DFT results

a-InGaZnO<sub>4</sub> at a low density of 4.75 g/cm³, In atom (with a share of the trapped electrons; neighbours O at 2.15 and 2.28 Å; nearest metal In at 3.42 Å; 3.87 Å from the defect) at an O vacancy holding one H (charge -1; as H on metal; the missing O was bonded to 1 Ga and 2 Zn; nearest metals Ga at 1.8 Å, Zn at 2.3 Å, Zn at 2.7 Å, In at 3.1 Å and Ga at 3.8 Å) by r2SCAN (remark: not checked against measurements; a learned potential made the glass; metals trap two of the electrons, and in HSE06 such forms are almost never as stable as charge +1; without the cell's charged background, about 0.2 eV higher per unit of positive charge; with the core hole its sign may differ) -> initial-state In 1s binding-energy shift (relative to its element's mean in the defect-free film) -0.15 eV, initial-state In 1s binding-energy shift (relative to the same atom without the defect) -0.56 eV